{"compound": "trigonal Pt2S2Te4Zr", "space_group": "P3m1", "system": "external pressure of 1.5 GPa", "method": "rVV10", "DOS within ~0.2 eV of EF [states/eV per atom]": 0.462}
{"compound": "tetragonal Co5MnNi2", "space_group": "I4/mmm", "system": "lattice fixed to that of MnCo5Pt2", "method": "r²SCAN+rVV10", "DOS within ~0.2 eV of EF [states/eV per atom]": 0.660, "spin polarization ratio near the Fermi energy [%]": -53.33, "largest atomic spin magnetic moment [μB]": 3.701}
{"compound": "orthorhombic AuGaTiZn", "space_group": "Pmmm", "method": "PBEsol", "DOS within ~0.2 eV of EF [states/eV per atom]": 0.554, "avg. Fermi velocity vF [10⁵ m/s]": 4.433, "arithmetic mean of the Voigt and Reuss shear moduli [GPa]": 57.12, "E_Hill [GPa]": 150.2, "Poisson's ratio (Voigt–Reuss–Hill average)": 0.314, "polycrystalline P-wave velocity [km s⁻¹]": 4.530}
{"compound": "Cr4N", "space_group": "Cmmm", "system": "at 5 GPa", "method": "AM05", "DOS within ~0.2 eV of EF [states/eV per atom]": 1.040}
{"compound": "tetragonal CInNiRh2", "space_group": "P4/mmm", "system": "lattice fixed to that of MgRh2NiC", "method": "LDA", "DOS within ~0.2 eV of EF [states/eV per atom]": 0.682, "largest atomic spin magnetic moment [μB]": 0.000}
{"compound": "orthorhombic PtRuW2", "space_group": "Pmmm", "method": "PBEsol", "DOS within ~0.2 eV of EF [states/eV per atom]": 0.578, "avg. Fermi velocity vF [10⁵ m/s]": 5.056, "arithmetic mean of the Voigt and Reuss shear moduli [GPa]": 164.2, "E_Hill [GPa]": 421.2, "orientationally averaged unscreened plasma frequency [eV]": 6.283, "orientationally averaged ρλ figure of merit [10⁻¹⁶ Ω m²]": 8.768}
{"compound": "tetragonal AgPd5V2", "space_group": "I4/mmm", "method": "PBEsol+SOC", "remark": "not the ground state", "DOS within ~0.2 eV of EF [states/eV per atom]": 1.191, "largest atomic spin magnetic moment [μB]": 1.682, "max. abs. orbital moment on a single atom [μB]": 0.022}
{"compound": "rhombohedral NiSi4Ta", "space_group": "R-3m", "method": "WC", "DOS within ~0.2 eV of EF [states/eV per atom]": 0.448}
{"compound": "Ni2CuAl", "space_group": "Pmmm", "method": "AM05", "DOS within ~0.2 eV of EF [states/eV per atom]": 0.353, "avg. Fermi velocity vF [10⁵ m/s]": 5.364}
{"compound": "Zr2TiGa", "space_group": "P4/mmm", "method": "PBEsol", "DOS within ~0.2 eV of EF [states/eV per atom]": 0.827, "avg. Fermi velocity vF [10⁵ m/s]": 2.920, "arithmetic mean of the Voigt and Reuss shear moduli [GPa]": 58.87, "E_Hill [GPa]": 150.5, "elastic stiffness constant C11 [GPa]": 162.8, "elastic stiffness constant C12 [GPa]": 81.52}
{"compound": "hexagonal In2N", "space_group": "P63mc", "method": "HSE06", "DOS within ~0.2 eV of EF [states/eV per atom]": 0.192}
{"compound": "rhombohedral Cu2GeSr", "space_group": "R-3m", "method": "N12", "DOS within ~0.2 eV of EF [states/eV per atom]": 0.309, "avg. Fermi velocity vF [10⁵ m/s]": 7.192}